product complex of the gas-phase ligand exchange Rh(hfac)(CO)2 + SiH3N(CH3)2 → Rh(N(CH3)2)(CO)2 + SiH3OC(CF3)(CHC(CF3)(O)), singlet; hfac: hexafluoroacetylacetonate / ωB97M-V//ωB97X-D3(BJ) (remark: not checked against measurements) / enthalpy at 298 K relative to the separated reactants -25.5 kJ/mol
pre-reaction adduct of MoO₂Br₂ and Si(NH₂)(OSiH₃)₃ on the gas-phase pathway to MoO(OSi(OSiH₃)₃)(NH₂)Br₂, singlet; second reactant: a molecular model of an amino group on oxide; surface modeled: silicon oxynitride / PW6B95-D3(BJ)//ωB97X-D3(BJ) (remark: not checked against measurements) / enthalpy at 298 K relative to the separated reactants -88.9 kJ/mol
post-reactive complex for Mo(CH₂CHCH₂)₄ + BH₃ → MoH(CH₂CHCH₂)₃ + BH₂CH₂CHCH₂ (ligand exchange, gas phase), total electron spin 0 / PBE0-D3(BJ)//ωB97X-D3(BJ) (remark: not checked against measurements) / enthalpy at 298 K relative to the separated reactants -134.9 kJ/mol
the reactant complex of the gas-phase protolysis Ni(CH3O)Cl + CH3OH → Ni(CH3O)2 + HCl, triplet / ωB97M-V//ωB97X-D3(BJ) (remark: not checked against measurements) / enthalpy at 298 K relative to the separated reactants -77.5 kJ/mol
the product complex of the gas-phase protolysis IrF6 + PH3 → Ir(PH2)F5 + HF, quartet / PBE0-D3(BJ)//ωB97X-D3(BJ) (remark: not checked against measurements; strong spin-orbit coupling is left out) / enthalpy at 298 K relative to the separated reactants -120.2 kJ/mol
VCl₄···(CH₃)₂NNH₂ reactant complex on the gas-phase protonolysis pathway to V(CH₃N(CH₃)NH)Cl₃ + HCl, spin multiplicity 2 / PW6B95-D3(BJ)//ωB97X-D3(BJ) (remark: not checked against measurements) / enthalpy at 298 K relative to the separated reactants -76.6 kJ/mol
reactant complex of the gas-phase abstraction Rh(Me-amd)(CO)2 + F → Rh(CH3NC(CH2)NCH3)(CO)2 + HF, doublet; Me-amd: N,N'-dimethylacetamidinate / ωB97M-V//ωB97X-D3(BJ) (remark: not checked against measurements) / enthalpy at 298 K relative to the separated reactants -228.2 kJ/mol
product adduct of the vapor-phase abstraction step NbCl₅ + GeH₃ → NbCl₄ + GeH₃Cl, spin multiplicity 2 / PW6B95-D3(BJ)//ωB97X-D3(BJ) (remark: not checked against measurements) / enthalpy at 298 K relative to the separated reactants -156.1 kJ/mol
precursor complex in the gas-phase ligand metathesis of W(CH₃)₆ with AlCl₃ giving W(CH₃)₅Cl and Al(CH₃)Cl₂, total electron spin 0 / r2SCAN-D4//ωB97X-D3(BJ) (remark: not checked against measurements) / enthalpy at 298 K relative to the separated reactants -57.2 kJ/mol
post-reactive complex for Mo(C₂H₅)Cl₃ + Zn(C₂H₅)₂ → Mo(C₂H₅)₂Cl₂ + Zn(C₂H₅)Cl (ligand exchange, gas phase), triplet state / r2SCAN-D4//ωB97X-D3(BJ) (remark: not checked against measurements) / enthalpy at 298 K relative to the separated reactants -110.9 kJ/mol
the product complex of the gas-phase ligand exchange ReCl5 + SiH3N(CH3)2 → Re(N(CH3)2)Cl4 + SiH3Cl, triplet / PW6B95-D3(BJ)//ωB97X-D3(BJ) (remark: not checked against measurements; strong spin-orbit coupling is left out) / enthalpy at 298 K relative to the separated reactants -120.9 kJ/mol
post-reactive complex for IrCl₃ + AlI₃ → IrCl₂I + AlClI₂ (ligand exchange, gas phase), triplet state / PW6B95-D3(BJ)//ωB97X-D3(BJ) (remark: not checked against measurements; strong spin-orbit coupling is left out) / enthalpy at 298 K relative to the separated reactants -253.6 kJ/mol
reactant complex of the gas-phase oxidative addition Cu(acac) + SiH2Cl2 → Cu(SiH2Cl)(acac)Cl, singlet; acac: acetylacetonate / PW6B95-D3(BJ)//ωB97X-D3(BJ) (remark: not checked against measurements) / enthalpy at 298 K relative to the separated reactants -70.7 kJ/mol
intermediate of the gas-phase ligand exchange Pt(acac)2 + BCl3 → Pt(acac)Cl + BCl2OC(CH3)(CHC(CH3)(O)), singlet, with both the old and the new bonds; acac: acetylacetonate / ωB97M-V//ωB97X-D3(BJ) (remark: not checked against measurements) / enthalpy at 298 K relative to the separated reactants -36.5 kJ/mol
the reactant complex of the gas-phase protolysis RuO(OH)F3 + H2O → RuO(OH)2F2 + HF, singlet / r2SCAN-D4//ωB97X-D3(BJ) (ωB97X-V for some structures) (remark: not checked against measurements) / enthalpy at 298 K relative to the separated reactants -43.6 kJ/mol
precursor complex in the gas-phase ligand metathesis of PtHF₅ with BH₃ giving PtH₂F₄ and BH₂F, triplet state / PW6B95-D3(BJ)//ωB97X-D3(BJ) (remark: not checked against measurements; a species has a lower, rearranged form; strong spin-orbit coupling is left out) / enthalpy at 298 K relative to the separated reactants -308.9 kJ/mol
reactant complex of the gas-phase ligand exchange Co(acac)2 + BCl3 → Co(acac)Cl + BCl2OC(CH3)(CHC(CH3)(O)), quartet; acac: acetylacetonate / ωB97M-V//ωB97X-D3(BJ) (remark: not checked against measurements) / enthalpy at 298 K relative to the separated reactants -28.4 kJ/mol
product complex of the gas-phase silylation Ir(acac)3 + SiH4 → Ir(SiH3)(acac)2 + Hacac, singlet; Hacac: acetylacetone (enol), acac: acetylacetonate / r2SCAN-D4//ωB97X-D3(BJ) (remark: not checked against measurements) / enthalpy at 298 K relative to the separated reactants -11.2 kJ/mol
an intermediate of the gas-phase ligand exchange RhF6 + Zn(C2H5)2 → Rh(C2H5)F5 + Zn(C2H5)F, quartet, whose only reacting bonds are the old Zn-C and the new Zn-F / ωB97M-V//ωB97X-D3(BJ) (remark: not checked against measurements) / enthalpy at 298 K relative to the separated reactants -419.3 kJ/mol
product complex of the gas-phase protolysis Ir(EtCp)(CO)2 + HI → IrI(CO)2 + EtCpH, singlet; EtCpH: 1-ethylcyclopentadiene / ωB97M-V//ωB97X-D3(BJ) (remark: not checked against measurements) / enthalpy at 298 K relative to the separated reactants -59.8 kJ/mol
reactant-side complex (gas-phase protolysis, W(OH)Cl₄ + H₂O → W(OH)₂Cl₃ + HCl), spin multiplicity 2 / r2SCAN-D4//ωB97X-D3(BJ) (remark: not checked against measurements; strong spin-orbit coupling is left out) / enthalpy at 298 K relative to the separated reactants -63.5 kJ/mol
precursor complex in the gas-phase ligand metathesis of TaH₃Cl₂ with BH₃ giving TaH₄Cl and BH₂Cl, total electron spin 0 / r2SCAN-D4//ωB97X-D3(BJ) (remark: not checked against measurements) / enthalpy at 298 K relative to the separated reactants -213.6 kJ/mol
intermediate in the gas-phase exchange of ligands between NbF₅ and Ga(CH₃)₃ to give Nb(CH₃)F₄ and Ga(CH₃)₂F, singlet state, old and new bonds both present / ωB97M-V//ωB97X-D3(BJ) (remark: not checked against measurements) / enthalpy at 298 K relative to the separated reactants -50.0 kJ/mol
reactant complex of the gas-phase abstraction MoH2(EtCp)2 + CH3 → MoH(EtCp)2 + CH4, spin multiplicity 2 / r2SCAN-D4//ωB97X-D3(BJ) (remark: not checked against measurements) / enthalpy at 298 K relative to the separated reactants -0.9 kJ/mol
reactant-side complex (gas-phase protolysis, Rh(OH)₂Cl + H₂O → Rh(OH)₃ + HCl), total electron spin 0 / PBE0-D3(BJ)//ωB97X-D3(BJ) (remark: not checked against measurements) / enthalpy at 298 K relative to the separated reactants -63.0 kJ/mol
reactant-side complex (gas-phase protolysis, Zr(NH₂)₂Cl₂ + NH₃ → Zr(NH₂)₃Cl + HCl), total electron spin 0 / r2SCAN-D4//ωB97X-D3(BJ) (remark: not checked against measurements) / enthalpy at 298 K relative to the separated reactants -75.2 kJ/mol
the product complex of the gas-phase ligand exchange RhCl3 + SiH(CH3)3 → RhHCl2 + SiCl(CH3)3, singlet / PW6B95-D3(BJ)//ωB97X-D3(BJ) (remark: not checked against measurements; a ground state's spin is unsure) / enthalpy at 298 K relative to the separated reactants -197.2 kJ/mol
reactant complex of the gas-phase abstraction Ru(cymene)(tmm) + CH3 → Ru(cyclo[C(CH(CH2)(CH3))CHCHC(CH3)CHCH])(tmm) + CH4, doublet; cymene: p-cymene, tmm: trimethylenemethane / ωB97M-V//ωB97X-D3(BJ) (remark: not checked against measurements) / enthalpy at 298 K relative to the separated reactants -4.9 kJ/mol
reactant-side complex (gas-phase protolysis, W(OH)₃Br₂ + H₂O → W(OH)₄Br + HBr), spin multiplicity 2 / ωB97M-V//ωB97X-D3(BJ) (remark: not checked against measurements; strong spin-orbit coupling is left out) / enthalpy at 298 K relative to the separated reactants -65.4 kJ/mol
post-reaction complex of the gas-phase protolysis Ir(NH₂)F₅ + NH₃ → Ir(NH₂)₂F₄ + HF, 2S + 1 = 4 / ωB97M-V//ωB97X-D3(BJ) (remark: not checked against measurements; strong spin-orbit coupling is left out) / enthalpy at 298 K relative to the separated reactants -124.4 kJ/mol
post-reaction complex of the silylation RhCl₃ + Si₂Cl₆ → Rh(SiCl₃)Cl₂ + SiCl₄ in the gas phase, total electron spin 0 / ωB97M-V//ωB97X-D3(BJ) (remark: not checked against measurements; a ground state's spin is unsure) / enthalpy at 298 K relative to the separated reactants -265.7 kJ/mol
product complex of the gas-phase protolysis Rh(acac)(cod) + HN(CH3)2 → Rh(N(CH3)2)(cod) + Hacac, singlet; Hacac: acetylacetone (enol), acac: acetylacetonate, cod: 1,5-cyclooctadiene / PW6B95-D3(BJ)//ωB97X-D3(BJ) (remark: not checked against measurements) / enthalpy at 298 K relative to the separated reactants 97.0 kJ/mol